First-principles data

P substituting for Al at the coincidence interface of Al-terminated θ-CuAl2(001) with TiN(001), one solute atom per 0.72 nm², matched at 1:4 surface cells, rotated by 0°, TiN strained by 0.3% and 0.3%
functional: GGA-PBEsol
remark: the same calculation in r2SCAN missed its lab check; an idealized interface, with no sites tried inside the TiN
Rice-Wang ΔW_sep per solute, solute retained on the cleaved TiN surface (< 0 embrittling): 0.56 eV

Cl substituting for Al at the Σ3 (112)[1-10] symmetric tilt grain boundary in CsCl-type RuAl, one solute atom per 0.87 nm²
functional: RPBE
remark: not checked against measurements
Rice-Wang strengthening energy per solute atom (positive = strengthening, negative = embrittling), solute in its most stable site on either fracture surface: -3.44 eV

P substituting for Si at the (103)[010] symmetric tilt grain boundary in C11b MoSi2, one solute atom per 0.99 nm²
functional: GGA-PBEsol
remark: not checked against measurements
ΔW_sep per solute atom (Rice-Wang), as-cleaved solute site, negative for embrittlement: -0.67 eV

H-segregated Ru(0001)/TiN(001) coincidence interface, one solute atom per 1.01 nm², matched at 16:11 surface cells, rotated by 4.3°, TiN strained by 3.1% and -0.2%
functional: r2SCAN meta-GGA
remark: this method missed its lab check; an idealized interface, with no sites tried inside the TiN
Rice-Wang ΔW_sep per solute, solute retained on the cleaved TiN surface (< 0 embrittling): 0.07 eV
change in ideal work of separation per unit area on solute segregation, solute remaining on the TiN surface: 0.01 J/m²